## aqueous conversion of [Ce(C4H4O5)(H2O)6]⁺ (capped square antiprismatic, doublet, ligand bound by 1 alcohol OH and 2 carboxyl O, protonated at coordinated alcohol O) to [Ce(C4H4O5)(H2O)7]⁺ (dodecahedral, doublet, ligand bound by 1 carboxyl O, protonated at alcohol O), balanced by liquid water; ligand, in any protonation state: L-malate
ωB97M-V/SMD//B3LYP-D4 with 12 explicit outer waters and a learned potential's vibrations results
remark: not checked against measurements; unsure by about 10 kJ/mol
standard Gibbs free energy change at 25 °C: 25.0 kJ mol⁻¹

## amorphous Si2N2O surface with 1.7 NH2/nm², 3.4 OH/nm² and 3.4 NH/nm², etch step (*O)SiF3 + H2O(g) → *OH + SiF3(OH)(g) (H2O breaking the last Si-O back bond; once the site has reacted with 2 HF; the site also has a dative bond to *NH2), at the Si that starts bonded to F at 1.64, F at 1.64, F at 1.67, N at 1.74 and O at 1.77 Å, whose 1.77 Å bond breaks, 1.18 nm² cell
HSE06-D3(BJ)//r2SCAN+rVV10 results
remark: one patch of a glass that a learned potential made; one site of one small amorphous model; the reference surface relaxed to a lower form; the surface is metastable, as it has a lower form
calculated E_gap (thin slab, incl. surface states, before reaction): 5.27 eV
vacuum-aligned HOMO level of the starting slab: -6.52 eV
lowest unoccupied level of the slab relative to the vacuum level before reaction: -1.25 eV

## gas-phase oxidative addition Rh(MeCp) + SiH4 → RhH(MeCp)(SiH3)
ωB97X-D3(BJ) results
remark: a species has a lower isomer
r_Si–H (broken bond, product geometry): 2.24 Å
MBO(Si···H) for the cleaved bond in the product: 0.17
r_Rh–Si (new bond, product geometry): 2.30 Å
product Mayer bond order for the newly created Rh–Si bond: 0.92
r_Rh–H (new bond, product geometry): 1.57 Å
product Mayer bond order for the newly created Rh–H bond: 0.77

## Ru(0001), with a quarter layer of O in hcp hollows (2×2), surface Ru atom (bonded to O and 9 Ru, and to O of the adsorbate; 1.1 Å below the adsorbate-free surface's top heavy atom) beside intact adsorbed (3-aminopropyl)triethoxysilane, coverage 0.57 per nm²
r2SCAN on r2SCAN+rVV10 geometries results
ground-state Bader charge of Ru: 0.31 e
Bader charge of Ru with the core hole (hole charge included): 0.00 e

## wurtzite GaN (P63mc), Li on Ga's site next to Sn on Ga's site, charge -1, atom: N with 2 Ga at 1.90 Å, 1 Sn at 1.99 Å and 1 Li at 2.05 Å, 2.0 Å from the defect
r2SCAN ΔSCF results
remark: such values missed their lab check
ΔE_B(N 1s) relative to the perfect crystal: -0.89 eV
N 1s initial-state CLS vs. defect-free bulk: -0.89 eV
final-state contribution to the N 1s core-level shift relative to the perfect crystal: 0.00 eV

## monoclinic zirconium(IV) oxide (P2_1/c), copper on the zirconium site (CuZr), net spin 0 μB at charge -1 and 1 μB at charge -2
HSE06 results
remark: the spin is unsure; such values missed their lab check
Franck–Condon shift d_FC in charge state -1, from the geometry of charge state -2: 1.08 eV
HR factor, q = -1, starting at the q = -2 geometry: 22
energy of the effective phonon mode at charge -1, 1D configuration coordinate for the -1/-2 transition: 43 meV
Franck–Condon shift d_FC in charge state -2, from the geometry of charge state -1: 1.16 eV
HR factor, q = -2, starting at the q = -1 geometry: 25
energy of the effective phonon mode at charge -2, 1D configuration coordinate for the -1/-2 transition: 40 meV

## amorphous GaZnO_x (Ga/Zn = 2/1), O atom (bonded to 2 Ga and 1 Zn; 3.11 Å from the defect) at an O vacancy with one H 4.1 Å away (charge -1; as H on metal; the missing O was bonded to 2 Ga and 1 Zn; the metals nearest to the vacant site are Zn at 1.3 Å, Ga at 1.4 Å, Ga at 2.5 Å, Ga at 3.3 Å and Ga at 3.7 Å)
LAK on r2SCAN geometries results
remark: such values missed their lab check; a learned potential made the glass; metals trap two of the electrons; includes a lasting rearrangement of the glass
¹⁷O quadrupolar coupling constant C_Q: 5.10 MHz

## cubic ZnS (F-43m) with a 6.25% Al fraction on the Zn sublattice (1.6×10²¹ cm⁻³), periodic array of neutral dopants, at the undoped r2SCAN lattice, no spin-orbit coupling
LAK on r2SCAN geometries results
remark: not checked against measurements
zone-folding-corrected Fermi velocity ratio v_F(doped)/v_F(undoped band): 0.96
Bloch character of the unfolded band at the Fermi energy: 94 %
contribution of aluminum orbitals to the band on the Fermi surface (FS): 5.0 %
percentage contribution of the replaced atom to the undoped band at the Fermi level: 3.0 %

## acid dissociation [Ba(HO2)(H2O)8]⁺ ⇌ [Ba(HO2)(OH)(H2O)5] + 2 H2O + H⁺ in water, ligand, in any protonation state: peroxide
PBE0-D3(BJ)/SMD//B3LYP-D4 with 12 explicit outer waters results
remark: the same calculation in ωB97M-V/SMD missed its lab check; the method's mean absolute error on like measurements is 2.2 log units; a species may have a lower form
pKa value at 25 °C: 12.4

## bilayer α-In2Se3-type In2Te3 with both fourfold sides at the interface, sliding from AcBbA BcCaB to AcBbA CaAbC stacking, sites lettered from the bottom, anions in capitals
rev-vdW-DF2 results
remark: not checked against measurements; a layer's own planes slip at some shifts, so it may keep its form only by symmetry; sensitive to the choice of valence shells; a change to the β form may be easier than sliding
interlayer sliding barrier: 25.82 meV per unit cell
energy barrier per unit area for interlayer sliding: 1.578 meV/Å^2

## monoclinic gallium sesquioxide, complex of zinc on the gallium site and iron on the gallium site (ZnGa–FeGa), charge +2, spin 3, on the Ga site with 4 O at a mean 1.84 Å and the Ga site with 6 O at a mean 2.00 Å, about C1 symmetry, nucleus: O with 2 Ga at 1.82 to 1.96 Å and 1 Fe at 1.98 Å, 1.98 Å from the atom with the most spin
r2SCAN on HSE06 geometries results
remark: the ground state is unsure; in a test radical the isotropic part was over 25% off the all-electron value
isotropic ¹⁷O HFCC: -15.8 MHz
¹⁷O anisotropic HFCC A_aniso (A∥ = A_iso + 2A_aniso): -2.35 MHz

## Sc-for-Al substitution at the metastable form of the commensurate interface of Al3Sc(111) with N-terminated wurtzite-type AlN(000-1), one antisite atom per 1.16 nm², matched at 4:13 surface cells, rotated by 13.9°, AlN strained by 3.2% and 3.2%
r2SCAN results
remark: this method missed its lab check; an idealized interface, with no sites tried inside the AlN; the clean interface may be only metastable; the fracture surfaces are metastable; the conductor would break within itself first; includes a transfer of charge that parted faces wouldn't have
negative of the Rice–Wang embrittling potency for an antisite atom on the AlN fracture surface: -4.29 eV
ΔW_sep per area (antisite on the AlN fracture surface): -0.59 J m-2